Calculated properties

Formula; Symmetry; System; Method; Remark; Tensile surface stress averaged over directions [N/m]
Co5Al4Si; P4/mmm; (001) surface, ending in half a plane of Si over Co; r²SCAN; -; 2.0
Ag2Ge4Pd2Sr3(114) surface; Immm; top layer Ge, then Ge and SrAg; r²SCAN; -; 0.2
CuPbPr(11-24) surface; P63/mmc; top layer CuPbPr, then CuPbPr; r²SCAN; -; 0.7
MgPt2Zr(110) surface; Fm-3m; top layer MgPt2Zr, then MgPt2Zr; r²SCAN; -; 1.9
Mn6Sn6Tb(10-11) surface; P6/mmm; top layer 2 Sn, then 3 Mn; r²SCAN; -; 1.3
IrMgNi(001) surface; Imma; top layer a half-occupied layer of Ni, then Mg; r²SCAN; -; 2.0
AlBaFO4Sr2(112) surface; I4/mcm; top layer a half-occupied layer of Ba2Sr2O2, then 2 O; r²SCAN; -; 0.1
wurtzite-stannite Cu2HgS4Si(010) surface; -; top layer 2 S, then 2 Cu; r²SCAN; -; 0.0
YAu2Si2; I4/mmm; (101) surface, ending in half a plane of Y over Au; r²SCAN; -; 0.6
Ag6O8SSi(101) surface; I41/amd; top layer a half-occupied layer of Ag2O2, then 2 O; r²SCAN; -; 0.6
OSn2Ti6(10-10) surface; P-3m1; top layer TiSn, then 2 Ti; r²SCAN; -; 2.2
TmAu3; Pmmn; (010) surface, ending in half a plane of Au over TmAu; r²SCAN; -; 1.0
black P2Zn(001) surface; -; top layer ZnP, then ZnP and P; r²SCAN; -; 2.3
PbSe2(112) surface; I4/mcm; top layer Se, then Pb2Se2; r2SCAN+rVV10; -; 0.0
Dy2S5Zr(110) surface; Pnma; top layer S, then 2 S; r²SCAN; 4f levels left out; 1.4
OS2Tm2(001) surface; P21/c; top layer S, then S and O; r²SCAN; 4f levels left out; 0.5
S4SrTm2(100) surface; Pnma; top layer Sr, then S; r²SCAN; 4f levels left out; -0.3
Fe2LaP2(103) surface; I4/mmm; top layer Fe, then P; r²SCAN; -; 0.2
SrCaMgSbP; Cmc21; (100) surface, ending in SrCaMgSbP over SrCaMgSbP; r2SCAN+rVV10; -; 0.6
Bi4O11Ta2(001) surface; P-1; top layer a half-occupied layer of O, then O; r²SCAN; -; 0.4
B2 InY(110) surface; Pm-3m; top layer InY, then InY; r²SCAN; -; 1.5
Cu2Ti(100) surface; Cmcm; top layer Cu, then Ti; r²SCAN; -; 2.5
La2GaN3; C2/c; (10-1) surface, ending in LaGa over LaN2; r²SCAN; -; 0.7
TaW7(101) surface; P4/mmm; top layer a half-occupied layer of TaW, then 2 W; r²SCAN; -; 2.7